DFT results

When PtCoNi2Si2 in P4mm (on the lattice of PtPdNi2Si2) is calculated with SCAN, the net spin moment is 0.15 μ_B/atom.

When RuCo2Ni2 in C2/m is calculated with r²SCAN, the net spin moment is 1.06 μ_B/atom.